DFT results

When PdPtAuCu2 (Cm) is calculated with PET-OMat-S (machine-learned potential), the Hill shear modulus is 42.70 GPa, the Young's modulus (Voigt–Reuss–Hill average) is 117.8 GPa, the frequency of the highest optical mode at Γ in the computed cell is 195.6 cm⁻¹, the mixing enthalpy with respect to C2/m Pd2AuCu2 and C2/m Pt2AuCu2 is -1.765 meV per atom, the Poisson's ratio from the Hill-averaged bulk and shear moduli is 0.379 and the aggregate compressional wave velocity V_P is 3.928 km/s.